First-principles data

crystal	case	method	remark	result
a free-standing (111) film of 2 cation layers cut from brookite (Pbca) TiO2	indexed on a 9.2 × 5.4 × 5.1 Å cell, bare	r2SCAN+rVV10	not checked against measurements	mean bond length of O bound to 2 cations (at the face with the higher vacuum level) 1.83 Å; mean Bader charge of O bound to 2 cations (at the face with the higher vacuum level) -1.05 e; mean bond length of O bound to 3 cations (at the face with the higher vacuum level) 1.97 Å; mean Bader charge of O bound to 3 cations (at the face with the higher vacuum level) -1.19 e; mean bond length of O bound to 4 cations (at the face with the higher vacuum level) 2.06 Å; mean Bader charge of O bound to 4 cations (at the face with the higher vacuum level) -1.23 e
free-standing (001) slab of polar orthorhombic (Pca21) ZrO2 with 6 cation layers	biaxially strained by +3%, bare surfaces, polar axis [001], surface polarity assigned as cut	r2SCAN+rVV10	not checked against measurements; the film left that phase as it relaxed, and what it became depends on the search	mean bond length of O bound to 2 cations (at the polarization's positive face) 1.98 Å; mean Bader charge of O bound to 2 cations (at the polarization's positive face) -1.21 e; mean bond length of O bound to 4 cations (at the polarization's positive face) 2.27 Å; mean Bader charge of O bound to 4 cations (at the polarization's positive face) -1.39 e
a free-standing (001) film of 8 cation layers cut from polar orthorhombic (Pca21) Hf0.5Zr0.5O2	polar axis c, Hf and Zr in alternate planes, bare, faces named by its polarization as cut	r2SCAN+rVV10	not checked against measurements; the film left that phase as it relaxed, and what it became depends on the search	mean bond length of O bound to 2 cations (at the polarization's positive face) 2.02 Å; mean Bader charge of O bound to 2 cations (at the polarization's positive face) -1.27 e; mean bond length of O bound to 3 cations (at the polarization's positive face) 2.09 Å; mean Bader charge of O bound to 3 cations (at the polarization's positive face) -1.32 e
freestanding HfO2 thin film with (111) orientation and 8 cation layers derived from the R3 bulk structure	indexing cell: 5.1 × 5.1 × 5.1 Å, surfaces: bare, face naming: by as-cut polarization	r2SCAN+rVV10	not checked against measurements; the film left that phase as it relaxed, and what it became depends on the search	mean bond length of O bound to 2 cations (at the polarization's negative face) 1.99 Å; mean Bader charge of O bound to 2 cations (at the polarization's negative face) -1.25 e; mean bond length of O bound to 3 cations (at the polarization's negative face) 2.12 Å; mean Bader charge of O bound to 3 cations (at the polarization's negative face) -1.33 e; mean bond length of O bound to 4 cations (at the polarization's negative face) 2.18 Å; mean Bader charge of O bound to 4 cations (at the polarization's negative face) -1.33 e
a free-standing (010) film of 9 cation layers cut from β (C2/m) Ga2O3	indexed on a 12.2 × 3.0 × 5.8 Å cell, bare	r2SCAN+rVV10	not checked against measurements	mean bond length of O bound to 2 cations (at the surface) 1.78 Å; mean Bader charge of O bound to 2 cations (at the surface) -1.23 e; mean bond length of O bound to 3 cations (at the surface) 1.93 Å; mean Bader charge of O bound to 3 cations (at the surface) -1.26 e
a free-standing (001) film of 5 cation layers cut from α-PbO2-type (Pbcn) GeO2	indexed on a 4.3 × 5.3 × 4.8 Å cell, bare	r2SCAN+rVV10	not checked against measurements	mean bond length of O bound to 2 cations (at the surface) 1.77 Å; mean Bader charge of O bound to 2 cations (at the surface) -1.18 e; mean bond length of O bound to 3 cations (at the surface) 1.90 Å; mean Bader charge of O bound to 3 cations (at the surface) -1.27 e